Calculated properties

DFT-HSE06 run on ordered AlP0.6As0.4(100) slab (C2, #5), 4.4 Å thick film (remark: doubtful: it includes the strain energy of another functional's geometry) finished: surface energy = 1.35 J/m2
BEEF-vdW run on Pb3SnSe4(100) slab (I4/mmm, #139), 15.2 Å thick film (remark: doubtful: it includes the strain energy of another functional's geometry) finished: surface energy = 0.21 J/m2
optPBE-vdW run on La3Pt2In3(10-10) slab (P-62m, #189), 13.5 Å thick film (remark: doubtful: it includes the strain energy of another functional's geometry) finished: surface energy = 1.14 J/m2
DFT-r2SCAN run on SrZnSn2 (P21/m), (110) surface, 9.8 Å film (remark: doubtful: the cells may differ in a second way, such as a distortion that only some of them made, so their differences needn't come from the stated change) finished: surface energy = 0.55 J/m2
DFT-HSE06 run on Hf2VCN2(11-20) slab (P3m1, #156), 9.4 Å thick film (remark: doubtful: it includes the strain energy of another functional's geometry) finished: surface energy = 2.80 J/m2
DFT-HSE06 run on Ta4Mo(0001) slab (R-3m, #166), 4.7 Å thick film (remark: doubtful: it includes the strain energy of another functional's geometry) finished: surface energy = 3.43 J/m2
DFT-PBEsol run on PtNi3Al6 (P3m1), (11-20) surface, 8.1 Å film finished: surface energy = 1.79 J/m2
SOGGA run on CaNbB4 (P6/mmm), (11-20) surface, 4.6 Å film (remark: doubtful: it includes the strain energy of another functional's geometry) finished: surface energy = 2.91 J/m2